Simulation summary

O interstitial in amorphous In-Ga-Zn-O (In:Ga:Zn = 3:1:1), at a site where it rests at charge 0 as a peroxide ion, with O bonded to Zn at 2.00 Å, In at 2.19 Å, In at 2.21 Å, and O bonded to In at 2.33 Å, In at 2.42 Å, Zn at 2.50 Å, In at 2.55 Å by DD-PBE0 (remark: a learned potential made the glass; not checked against measurements, and a related check on crystals missed; a single hole may be bound too weakly; one site in one model) => U_eff -0.30 eV
one N atom replacing one O atom in amorphous In-Zn oxide (In:Zn atomic ratio 1:1), on O site, pre-defect bond distances 1.93 Å to Zn and 2.11/2.13/2.62 Å to In by r2SCAN meta-GGA (remark: a learned potential made the glass; not checked against measurements, and a related check on crystals missed; a single hole may be bound too weakly; one site in one model) => U_eff 0.30 eV
an O vacancy near the interface of amorphous Al2O3 on β-Ga2O3(-201), 3.1 Å into the β-Ga2O3 from interface 2, at a site bonded to 3 Ga by TASK (remark: one site in one model; the same calculation in HSE06 missed its lab check) => defect effective U parameter centered on charge state +1 -0.21 eV
interstitial O in amorphous Ga-Zn oxide (Ga:Zn = 1:1), at a site where it rests at charge 0 as a peroxide ion, with O bonded to Zn at 2.02 Å, Ga at 2.04 Å, Zn at 2.25 Å, and O bonded to Zn at 1.99 Å, Zn at 2.02 Å by HISS (remark: a learned potential made the glass; not checked against measurements, and a related check on crystals missed; a single hole may be bound too weakly; one site in one model) => U_eff -1.22 eV
V_O near the a-Al₂O₃/a-In₃GaZn₂O₈ interface, within a-Al₂O₃, 2.1 Å beyond interface 2, first shell of 2 Al by TASK (remark: one site in one model; not converged with the cell's size; a lower structure may be missing; the same calculation in HSE06 missed its lab check) => defect effective U parameter centered on charge state +1 -0.74 eV
N on O's site in amorphous In2O3, at an O site originally bonded to In at 2.17 Å, In at 2.18 Å, In at 2.29 Å, In at 2.37 Å by HSE06 hybrid DFT (remark: a learned potential made the glass; not checked against measurements, and a related check on crystals missed; a single hole may be bound too weakly; one site in one model) => U_eff -0.11 eV
interstitial O near the interface of SiO2 on Si3N4, 1.9 Å into the amorphous SiO2 from interface 1, bonded to 2 Si at charge +2, bonded to 2 Si at charge -2 by HISS (remark: one site in one model; includes a wider rearrangement of the stack; the defect moves or rebonds away from this site; the same calculation in HSE06 missed its lab check) => defect effective U parameter centered on charge state -1 -2.28 eV
interstitial carbon near the 4H-SiC(11-20)/SiO₂ interface, 2.2 Å from interface 1 in the amorphous SiO₂ layer, with 1 O and 1 Si nearest neighbors at charge +2 versus 1 O and 2 Si at charge -2 by r2SCAN meta-GGA (remark: one site in one model; includes a wider rearrangement of the stack; the same calculation in HSE06 missed its lab check) => defect effective U parameter centered on charge state 0 2.90 eV
O interstitial in amorphous In-Ga-Zn-O (In:Ga:Zn = 1:2:1), site where the defect of charge 0 relaxes into a peroxide species, one O with Ga and Zn neighbors at 1.97 and 2.06 Å, its partner with In neighbors at 2.15 and 2.16 Å by HSE06 hybrid DFT (remark: a learned potential made the glass; not checked against measurements, and a related check on crystals missed; a single hole may be bound too weakly; one site in one model) => U_eff -1.43 eV
vacant O site near the boundary between Al₂O₃ and GaN(0001), interface 1, GaN (0001) (Ga face)/amorphous Al₂O₃, d = 4.8 Å into the Al₂O₃, site bonded to 3 Al atoms by TASK (remark: one site in one model; not converged with the cell's size; a lower structure may be missing; the same calculation in HSE06 missed its lab check) => defect effective U parameter centered on charge state +1 -0.18 eV
interstitial-type H defect near the boundary of non-crystalline HfO₂ on non-crystalline Al₂O₃, on the a-Al₂O₃ side, 4.6 Å from interface 2, bonds: 1 O at charge +1, 2 Al at charge -1 by r2SCAN meta-GGA (remark: one site in one model; the same calculation in HSE06 missed its lab check) => defect effective U parameter centered on charge state 0 -2.74 eV
an O vacancy near the interface of amorphous Al2O3 on amorphous InGaZnO4, 2.0 Å into the amorphous Al2O3 from interface 1, at a site bonded to 2 Al + 1 In by HSE06 hybrid DFT (remark: one site in one model; a lower structure may be missing; this method missed its lab check) => defect effective U parameter centered on charge state +1 -1.10 eV
interstitial-type H defect near the boundary of non-crystalline HfO₂ on non-crystalline InGa₃Zn₂O₈, z = 3.3 Å into a-InGa₃Zn₂O₈ (z = 0 at interface 2), nearest bonded atoms 1 O at q = +1 and 1 O at q = -1 by HISS (remark: one site in one model; includes a wider rearrangement of the stack; the H stays a proton, with its electrons on the stack's own atoms; not converged with the cell's size; a charge may be bound only by the small cell; its depth differs with its charge; the same calculation in HSE06 missed its lab check) => defect effective U parameter centered on charge state 0 -1.54 eV
O interstitial in amorphous In-Ga-Zn-O (In:Ga:Zn = 3:2:1), at a site where it rests at charge 0 as a peroxide ion, with O bonded to Ga at 1.89 Å, Ga at 2.06 Å, and O bonded to Ga at 2.08 Å, In at 2.15 Å, In at 2.34 Å by HSE06 hybrid DFT (remark: a learned potential made the glass; not checked against measurements, and a related check on crystals missed; a single hole may be bound too weakly; one site in one model) => U_eff -0.44 eV
one N atom replacing one O atom in amorphous In-Zn oxide (In:Zn atomic ratio 1:3), on a fourfold-coordinated O site with Zn (1.97, 1.99, 2.06 Å) and In (2.22 Å) neighbors in the pristine host by DD-PBE0 (remark: a learned potential made the glass; not checked against measurements, and a related check on crystals missed; a single hole may be bound too weakly; one site in one model) => U_eff -0.25 eV
near-interface V_N, SiO₂ on the polar faces of GaN, depth 5.9 Å in GaN, interface 2 = N-polar (000-1) GaN meeting SiO₂, 4 Ga nearest neighbours by HSE06 hybrid DFT (remark: one site in one model; this method missed its lab check) => defect effective U parameter centered on charge state +1 2.64 eV, defect effective U parameter centered on charge state 0 0.07 eV
near-interface N vacancy in Si₃N₄/Si(111), within a-Si₃N₄, 2.2 Å beyond interface 2, first shell of 3 Si by HSE06 hybrid DFT (remark: one site in one model; this method missed its lab check) => defect effective U parameter centered on charge state 0 -1.40 eV
N on O's site in amorphous InGaZnO4 (cooled at 3 K/ps), mean over sites by r2SCAN meta-GGA (remark: a learned potential made the glass; not checked against measurements, and a related check on crystals missed; a single hole may be bound too weakly) => U_eff 0.25 eV
an N vacancy near the interface of Si2N2O on Si(001), 0.4 Å into the Si from interface 2, at a site bonded to 3 Si by HISS (remark: one site in one model; the same calculation in HSE06 missed its lab check) => defect effective U parameter centered on charge state 0 -0.29 eV
V_O near the a-Al₂O₃/a-InGaZn₄O₇ interface, within a-Al₂O₃, 2.1 Å beyond interface 2, first shell of 3 Al by r2SCAN meta-GGA (remark: one site in one model; a nearby site is lower; a lower state of another sort isn't counted; not converged with the cell's size; a lower structure may be missing; the same calculation in HSE06 missed its lab check) => defect effective U parameter centered on charge state +1 -1.29 eV
amorphous indium zinc oxide (In:Zn = 1:2 in atomic ratio) with interstitial oxygen, at a site where it rests at charge 0 as a peroxide ion, with O bonded to Zn at 2.00 Å, Zn at 2.07 Å, In at 2.24 Å, and O bonded to In at 2.19 Å, In at 2.51 Å by HSE06 (relaxed in HSE06) (remark: a learned potential made the glass; not checked against measurements, and a related check on crystals missed; one site in one model; a lower form of another sort isn't counted) => U_eff -1.47 eV
a Si vacancy near the interface of SiO2 on Si(110), 1.0 Å into the Si from interface 1, at a site bonded to 1 O + 3 Si by TASK (remark: one site in one model; includes a wider rearrangement of the stack; the same calculation in HSE06 missed its lab check) => defect effective U parameter centered on charge state 0 0.75 eV, defect effective U parameter centered on charge state -1 0.70 eV
near-interface V_N, Si₃N₄ on the polar faces of Al₀.₂₅Ga₀.₇₅N, 3.4 Å into the amorphous Si3N4 from interface 1, the metal face, (0001), of Al0.25Ga0.75N against Si3N4, at a site bonded to 3 Si by HSE06 hybrid DFT (remark: one site in one model; includes a wider rearrangement of the stack; this method missed its lab check) => defect effective U parameter centered on charge state 0 0.07 eV
O vacancy in the near-interface region of amorphous HfO₂ on a single MoS₂ layer, within a-HfO₂, 4.2 Å beyond interface 1, first shell of 3 Hf by TASK (remark: one site in one model; a lower structure may be missing; the same calculation in HSE06 missed its lab check) => defect effective U parameter centered on charge state +1 -0.02 eV